We ran LAK on r²SCAN geometries on an In atom (bonded to 5 O; to 4 O without the defect; 2.79 Å from the defect) at interstitial H (charge -1; as a hydroxyl; nearest metals Ga at 2.4 Å, Zn at 2.6 Å, In at 2.8 Å, Zn at 3.3 Å and Zn at 3.4 Å) in low-density amorphous InGaZnO₄ (4.75 g/cm³) (remark: such values missed their lab check, which had only other elements; a learned potential made the glass; metals trap two of the electrons, and in HSE06 such forms are almost never as stable as charge +1; includes a lasting rearrangement of the glass) and found that its quadrupole coupling C_Q of ¹¹⁵In is 299 MHz.